DFT results

| Formula | Symmetry | System | Functional | Remark | Result |
|---|---|---|---|---|---|
| Cd2ZnTe3 | P3m1 | +0.5% biaxial strain in the (0001) plane | GGA-PBEsol | without LO-TO splitting | highest zone-center phonon 179 cm⁻¹ |
| orthorhombic MgCu2SiS4 | No. 31 | +1.5% isotropic strain within the (001) plane | GGA-PBEsol | - | energy relative to the unstrained cell 3.667 meV/atom; mean in-plane stress, positive in tension 2.123 GPa |